First-principles data

At the GGA-PBE level, Mn3Cu3GeAs2 (space group P-62m) shows a heat of formation of -0.01 eV/atom. At the r2SCAN+rVV10 level, orthorhombic BrClSn (space group Pmc21, no. 26) shows a heat of formation of -1.01 eV/atom. According to r2SCAN+rVV10, rhombohedral CoFePt2 (space group R-3m, no. 166) has a heat of formation of -0.11 eV/atom. At the r²SCAN level, tetragonal Au2Ti (space group I4/mmm, no. 139) shows a heat of formation of -0.48 eV/atom.